Simulation summary

Ru₃Pd₂Ni₃Ge₈ (Pm), neutral native Ru interstitial, 32-atom host supercell, chemical potentials taken from the elemental phases by PET-OMat-S (machine-learned potential) → defect formation energy 2.34 eV
Nb₄MoS₁₀ (R3m), neutral vacant S site (site 5 of 10), 45-atom host supercell, chemical potentials taken from the elemental phases by r2SCAN+D3(BJ) → defect formation energy 2.61 eV
ordered Ba₀.₈Sr₀.₂Te (R3̄m), neutral F interstitial, 30-atom host supercell, chemical potentials taken from the elemental phases by PET-MAD-S 1.6 (machine-learned potential) → defect formation energy -3.88 eV
BaPdSb2 (P21/m), neutral Ba vacancy, 32-atom cell, from the pure elements by PET-MAD-S 1.6 (machine-learned potential) → defect formation energy 3.81 eV
FePt₃Ni₁₂ (I4/mmm), neutral vacant Pt site (site 1 of 2), 32-atom host supercell, chemical potentials taken from the elemental phases by r2SCAN → defect formation energy 2.55 eV
V₅Mo (P3̄m1), neutral vacant Mo site, V-rich limit, 36-atom supercell by r2SCAN → defect formation energy 3.11 eV
CdHg3Zn4Te8 (Pmm2), neutral Te vacancy (next to 4 Zn), 32-atom cell, from the pure elements by SCAN+rVV10 (remark: doubtful: it includes the strain energy of another functional's geometry) → defect formation energy 3.37 eV
ScTiPd₂ (P4/mmm), neutral Sc antisite on the Pd site, 32-atom host supercell, chemical potentials taken from the elemental phases by HSE06 (remark: doubtful: it includes the strain energy of another functional's geometry) → defect formation energy 2.70 eV
TaSn2Pt2Se10 (P-3m1), neutral Ta-on-Pt antisite, 45-atom cell, from the pure elements by PET-MAD-S 1.6 (machine-learned potential) (remark: doubtful: it includes the strain energy of another functional's geometry) → defect formation energy -0.58 eV
Sc₅N₄ (R3̄m), neutral vacant Sc site (site 3 of 3), N-rich limit, 36-atom supercell by r2SCAN+D3(BJ) → defect formation energy 1.85 eV
NbRhPtPd (I4̄m2), neutral vacant Rh site, 32-atom host supercell, chemical potentials taken from the elemental phases by r2SCAN → defect formation energy 2.02 eV
Cu5SnAs (P4/mmm), neutral Cu vacancy (11-fold site), 28-atom cell, from the pure elements by HSE06 (remark: doubtful: it includes the strain energy of another functional's geometry) → defect formation energy 0.34 eV
ordered La₂AsTe₀.₅S₀.₅ (Imma), neutral vacant Te site, 32-atom host supercell, chemical potentials taken from the elemental phases by rMS-RPBEl (remark: doubtful: it includes the strain energy of another functional's geometry) → defect formation energy 3.77 eV
Zr₂VPt (P4/mmm), neutral vacant vanadium site, 32-atom host supercell, chemical potentials taken from the elemental phases by SevenNet-l3i5 (machine-learned potential) → defect formation energy 1.33 eV
Sc₄Pt₂AgCu (R3̄m), neutral vacant Sc site (next to 3 Ag, 1 Cu, 4 Pt and 6 Sc), 32-atom host supercell, chemical potentials taken from the elemental phases by MACE-MPA-0 (machine-learned potential) → defect formation energy 1.69 eV
ordered CdS₀.₂₅Se₀.₇₅ (Amm2), neutral S antisite on the Se site (site 1 of 2), 32-atom host supercell, chemical potentials taken from the elemental phases by PBEsol → defect formation energy -0.13 eV